Simulation summary

Formula	Space group	System	Method	Electronic DOS in a window of about ±0.2 eV centered on the Fermi energy [states/eV per atom]
Zr8C3N2	C2/m, monoclinic	(110) facet, 11.1 Å thick film	GGA-PBEsol	0.691